Calculated properties

AMSET without the carriers' screening of phonons (r2SCAN's bands fitted to HSE06's, with spin-orbit coupling) predicts that BiNb3SbTe5 (Fmm2) (temperature: 600, bands: hse06, carriers: holes, doping: 19) has an AMSET thermopower at 600 K for 10¹⁹ cm⁻³ hole doping of 448 μV K⁻¹.

r2SCAN+rVV10 predicts that RaPrCuS3 (Pnma) has a bulk modulus of 50 GPa.

r2SCAN meta-GGA gives Ca6FeN5 (R3c) an enthalpy of formation of -0.88 eV/atom.

r2SCAN meta-GGA gives V5MoGe2 (Amm2) an enthalpy of formation of -0.31 eV/atom.

G0W0 from r2SCAN predicts that Au4Sb3 (R-3m) (start: r²SCAN) has a hot-electron lifetime at 2 eV (G0W0) of 7.6 fs, a G₀W₀ IMFP for 2 eV electrons of 8.2 nm, a G0W0 quasiparticle lifetime of holes 2 eV below the Fermi level of 9.2 fs, a hole λ_inel (2 eV, G₀W₀) of 8.7 nm and a G₀W₀ IMFP for 5 eV electrons of 2.7 nm.

G0W0 from r2SCAN predicts that Na2CaNb4O8 (Cmce) has a calculated lowest direct QP bandgap (G0W0, before subtracting the exciton binding energy) of 2.30 eV.

As measured, Nd(OH)3 (P63/m) has a density of 4920 kg/m³ (hexagonal). r2SCAN meta-GGA predicts that Nd(OH)3 (P63/m) has a mass density of 4.84 g cm⁻³ and an E_hull (compound itself excluded from the hull) of -53 meV/atom.

r2SCAN meta-GGA gives the (001) surface of Ba5Pd4S (P-4m2) a specific surface energy of 0.34 J/m2.